Relaxed structures from a DFT study of Mg at the Σ19 (116)[1-10] symmetric tilt grain boundary in bcc Mo

They can include metastable forms and reference structures, such as a clean host or a free molecule. Learned potentials proposed many of the starting structures, and made any amorphous part.

A bicrystal and its third vector (MgMo107), relaxed in r2SCAN:
108
Lattice="4.4559 6.867 -0.0077 -4.4559 6.867 -0.0077 0 -0.0316 28.2139" pbc="T T T"
Mo 1.112 2.798 0.489
Mo -1.114 4.976 0.515
Mo 1.116 9.665 0.489
Mo -1.114 11.841 0.499
Mo -3.342 7.102 1.021
Mo 1.114 7.102 1.029
Mo -1.114 2.436 1.878
Mo -1.114 9.308 1.863
Mo 1.114 4.69 2.202
Mo 1.114 11.557 2.202
Mo -1.114 6.795 2.647
Mo 3.342 6.795 2.639
Mo 1.115 2.072 3.319
Mo 1.114 8.939 3.319
Mo -1.114 4.286 3.74
Mo -1.114 11.153 3.726
Mo -3.342 6.44 4.234
Mo 1.114 6.44 4.226
Mo -1.114 1.73 4.816
Mo -1.114 8.595 4.796
Mo 1.115 3.914 5.281
Mo 1.113 10.781 5.281
Mo -1.114 6.086 5.775
Mo 3.342 6.088 5.767
Mo -3.342 8.241 6.307
Mo 1.114 8.241 6.315
Mo -1.114 3.55 6.818
Mo -1.114 10.416 6.805
Mo -3.343 5.721 7.317
Mo 1.115 5.721 7.309
Mo -1.114 7.873 7.846
Mo 3.342 7.873 7.86
Mo 1.113 3.184 8.351
Mo 1.115 10.051 8.351
Mo 3.342 5.356 8.846
Mo -1.114 5.358 8.854
Mo -3.345 7.524 9.367
Mo 1.117 7.524 9.375
Mo -1.114 2.827 9.888
Mo -1.114 9.688 9.896
Mo 1.12 5.021 10.34
Mo 1.108 11.888 10.34
Mo -1.114 7.158 10.931
Mo 3.342 7.172 10.954
Mo 1.122 2.439 11.422
Mo 1.106 9.306 11.422
Mo -1.114 4.664 11.849
Mo -1.114 11.541 11.848
Mo -3.312 6.839 12.495
Mo 1.084 6.839 12.487
Mo -1.114 2.074 12.977
Mo -1.114 8.856 13.017
Mo 1.127 4.316 13.237
Mo 1.102 11.183 13.237
Mo 1.074 1.842 14.629
Mo -1.114 4.026 14.607
Mo 1.154 8.71 14.629
Mo -1.114 10.728 14.612
Mg 3.342 6.584 14.668
Mo -1.114 6.565 15.117
Mo 1.118 4.384 15.994
Mo 1.11 11.251 15.994
Mo -1.114 2.128 16.324
Mo -1.114 8.967 16.313
Mo -3.313 6.891 16.784
Mo 1.086 6.891 16.791
Mo -1.114 4.713 17.434
Mo -1.114 11.61 17.4
Mo 1.113 2.52 17.858
Mo 1.116 9.387 17.858
Mo -1.114 7.222 18.327
Mo 3.342 7.238 18.336
Mo 1.117 5.075 18.928
Mo 1.111 11.942 18.928
Mo -1.114 2.892 19.408
Mo -1.114 9.761 19.377
Mo -3.344 7.587 19.888
Mo 1.117 7.587 19.896
Mo -1.114 5.426 20.43
Mo 3.342 5.422 20.429
Mo 1.113 3.256 20.934
Mo 1.116 10.123 20.934
Mo -1.114 7.941 21.408
Mo 3.342 7.943 21.415
Mo -3.344 5.793 21.986
Mo 1.117 5.793 21.978
Mo -1.114 3.615 22.472
Mo -1.114 10.482 22.455
Mo -3.341 8.31 22.953
Mo 1.114 8.31 22.961
Mo -1.114 6.143 23.5
Mo 3.342 6.142 23.493
Mo 1.115 3.98 24.014
Mo 1.113 10.847 24.015
Mo -1.114 1.775 24.447
Mo -1.114 8.642 24.435
Mo -3.343 6.501 25.077
Mo 1.115 6.501 25.069
Mo -1.114 4.367 25.546
Mo -1.114 11.234 25.533
Mo 1.114 2.128 25.944
Mo 1.114 8.995 25.944
Mo -1.114 6.832 26.606
Mo 3.342 6.832 26.616
Mo 1.114 4.782 27.152
Mo 1.114 11.649 27.152
Mo -1.114 2.485 27.327
Mo -1.114 9.347 27.315
